Formula & Symmetry & Case & Method & WF [eV] & experimental value \\
\hline
Ga$_2$Ni$_3$Si$_4$ (132) surface & No. 71 & no spin & r²SCAN & 4.93 & - \\
HfTi4N4 & I4/m & (001) surface & r²SCAN & 2.80 & - \\
MnNi2Al3 & P-3m1 & (01-12) surface & r²SCAN & 4.65 & - \\
CoVB$_3$ (170) surface & No. 63 & no spin & GGA-PBEsol & 4.97 & - \\
BaMn4O8 & I4/m & (121) surface & r²SCAN & 4.24 & - \\
Li6Bi7Te14 & P-3m1 & (0001) surface & r2SCAN+rVV10 & 5.65 & - \\
Ta$_5$CN$_4$ (01$\bar{1}$8) surface & No. 166 & - & r²SCAN & 4.65 & - \\
NiZrEr (001) surface & No. 62 & no spin & r2SCAN+rVV10 & 2.98 & - \\
Bi$_4$Pb$_3$Pd$_3$ (0001) surface & No. 148 & - & r2SCAN+rVV10 & 4.20 & - \\
NiSn & C2/m & (31-1) surface, no spin & r²SCAN & 4.47 & - \\
Zr$_2$BN (10$\bar{1}$8) surface & No. 194 & - & r²SCAN & 3.30 & - \\
IrRuY$_2$ (110) surface & No. 225 & - & r²SCAN & 3.70 & - \\
CsPt3In5Ga & R-3m & (0001) surface & r2SCAN+rVV10 & 2.36 & - \\
epsilon-FeSi (210) surface & No. 198 & - & r²SCAN & 4.72 & - \\
VB2 & R-3m & (01-15) surface & r²SCAN & 4.46 & VB2 (P6/mmm): work function = 3.88 eV \\
Hf2Zr7N10 & R-3m & (0001) surface & r²SCAN & 5.94 & - \\